Simulation summary

PET-MAD-S 1.6 (machine-learned potential) run on Y2Ag2TeSe3 (space group Cm) finished: ΔH_f = -1.36 eV per atom
r²SCAN run on CsAg2RhF6 (space group R-3) finished: min. optical phonon freq. at Γ (imag. as negative) = 41.02 cm^-1, relative permittivity ε_r (electronic contribution, averaged over directions) = 2.908, zero-frequency electronic refractive index (directional average) = 1.705, Δn (n_e − n_o) = -0.021
r²SCAN run on Rb2PtSe2 (space group Immm) finished: average volume per atom = 29.5 Å^3/atom
MS-B86bl run on HfSnO4 (space group Cmmm) finished: average volume per atom = 12.5 Å^3/atom
MACE-MPA-0 (machine-learned potential) run on Ag3CuCl4 (space group I-42m), +1.2% biaxial strain in the (100) plane (remark: without LO-TO splitting) finished: highest optical phonon frequency at Γ = 214 cm^-1
GGA-PBEsol run on LiFeCl6 (space group P-1) finished: transverse sound velocity v_t of the polycrystalline aggregate = 1.971 km/s, elastic Debye temperature θ_D = 241.2 K
vdW-DF2 run on SrPt3P (space group P4mm) finished: average volume per atom = 20.8 Å^3/atom
HSE run on CrGeSTe (space group R-3m) (remark: doubtful: it relaxed to a cell whose proportions differ from the given one's by over 8%) finished: calculated band gap = 0.34 eV